Simulation summary

1. Cl₄FInZr (C2/m): r2SCAN+rVV10 ΔHf -2.2 eV per atom
2. O₂RbY (P6₃/mmc): r2SCAN ΔHf -3.0 eV per atom
3. C₂Si₂Y₃ (Cmmm): r2SCAN+rVV10 ΔHf -0.6 eV per atom
4. F₃Li₂Na (P-62m): r2SCAN+rVV10 (remark: without LO-TO splitting) highest optical phonon frequency at Γ 634 1/cm